At the r²SCAN level, Hg2CdZnS4 (I-42m) shows a calculated density of 6.10 g cm⁻³, a formation energy with respect to competing phases of 24 meV/atom and a cohesive energy (E_coh) of 2.45 eV/atom.
According to r2SCAN+rVV10, Mg6Cd2S7Cl2 (Immm) has a net magnetization of 0.00 μB per atom.
According to r²SCAN, Ru3Ge(102) surface (P4/mmm) has a work function Φ of 5.00 eV.
At the r2SCAN+rVV10, against HSE06's band edges level, a Li_{Mg} center in AgMgSeI (Pca21) shows a dopant acceptor ionisation energy from the valence-band edge of 0.71 eV and an ionisation energy of the defect's deepest level with respect to the closer band edge of 0.71 eV.
At the r2SCAN+rVV10 level, AgAlGe2Se4 (P21/c) shows a calculated electronic band gap of 1.76 eV.
According to r²SCAN, RuIrSiP (Pmn21) has a formation enthalpy of -0.63 eV/atom.
According to r²SCAN, a V_{N}^0 center in CoMn3MoN5 (Cmc21) has a total magnetic moment difference (cell with one vacancy minus perfect cell) of 0.48 μB.
At the r2SCAN+rVV10 level, Al3AsS3 (Pmn21) shows a formation enthalpy of -1.03 eV/atom.